Calculated properties

compound, symmetry, case, theory, remark, result
IrO2, #136, "substitutional Be on the Ir site, on 1 of 8 sublattice sites", MS2, -, average DOS within approximately ±0.4 eV of the Fermi level 0.433 states/eV per atom
SrIrIn2(001), #63, 12.1 Å slab, LDA, doubtful: it includes the strain energy of another functional's geometry, γ_surf 1.2 J m⁻²
AgZnVO4, -, "(100) surface slab, ~8 Å thick", OFR2, -, electron affinity χ 4.6 eV
NbIrIn, P-62m, "(10-10) surface, 6.7 Å film", HSE06, -, work function Φ 4.4 eV